1. α-cristobalite SiO2(101) with a surface NH2 density of 4.9 nm⁻², reaction N-H* + Hf(NEtMe)4 → N-Hf(NEtMe)3* + HNEtMe (Hf(NEtMe)4 = tetrakis(ethylmethylamido)hafnium), 1.63 nm² cell: HSE06-D3(BJ)//r2SCAN+rVV10 (remark: r2SCAN+rVV10 missed its lab check on barriers; the slab has a lower form; the surface is metastable, as it has a lower form) reaction barrier from the adsorbed state 0.44 eV, ΔE_TS (vs. separated reactants) -0.52 eV
2. bare Mo(110) surface, reaction [C4H9S]* + Si(OH)(OtBu)3 → OH* + [C4H9S]Si(OtBu)3 (Si(OH)(OtBu)3 = tris(tert-butoxy)(hydroxy)silane) at a full inhibitor layer of butanethiol (bound by BuSH → C4H9S* + ½ H2; 5.9 per nm²), less one molecule per cell,, 1.54 nm² cell, gas at 10 Pa: transition-state theory on optB88-vdW//r2SCAN+rVV10 (remark: not checked against measurements; a surface atom is drawn up, over an unknown barrier; from a constrained structure, not a true saddle; with estimated vibrations) log10(k/s⁻¹) from the adsorbed state at 250 °C -59.3